DFT results

Crystal, System, Functional, Remark, Result
"Al(110) surface carrying 4.4 adsorbed sulfur atoms per nm², with no termination before adsorption", "reaction 1/2 S2(g) → S(surface), 0.90 nm² surface cell", rev-vdW-DF2//r2SCAN+rVV10, "r2SCAN+rVV10 missed its lab check; a rebuilt layer, which a real surface needn't reach", mean reaction energy (from zero up to this coverage) -2.58 eV; mean reaction energy (from 2.2 per nm² up to this coverage) -2.73 eV
α-cristobalite SiO2(101) surface with 2.4 OSi(CH3)3 and 2.4 OH groups per nm², "surface C atom (bonded to 3 H, and to F of the adsorbate; 0.9 Å below the adsorbate-free surface's top heavy atom) beside reacted F2 (split into F (on Si) and CH3F (with CH3 from the slab, with no bond to the surface)), surface concentration Γ = 0.61 nm⁻²", PBEsol ΔSCF on r2SCAN+rVV10 geometries, "its lab check passed, but had no case like this; one of several forms of this termination; other products may be lower", "core-level C 1s binding energy (from the vacuum level of the adsorbate-free surface, calibrated to one measured line) 291.99 eV"
"shorted BaTiO3-based FeCAP (P4mm phase, (001) orientation) with Pd(001) electrodes", "16 cation planes thick, ending in TiO2 below and BaO above, fcc Pd strained to fit the film, abrupt single-domain model, polarized toward the top interface", TASK on r2SCAN+rVV10 geometries, the same calculation in HSE06 missed its lab check, electron barrier (interface that the polarization points away from) 0.74 eV; electron barrier (interface that the polarization points toward) 0.84 eV; hole barrier (interface that the polarization points away from) 1.89 eV; hole barrier (interface that the polarization points toward) 1.79 eV
cyclo[C(CH)CCHCHCH](ads) on Pt(111), -, rev-vdW-DF2, this method missed its lab check, formation energy (against CH4(g) and H2(g)) 6.54 eV